Formula, Symmetry, Case, Method, D(E) averaged from about 0.4 eV below to about 0.4 eV above E_F [states/eV per atom]
Ag5Pb2O6, P-31m, "neutral He interstitial, 39-atom cell", PBEsol, 0.104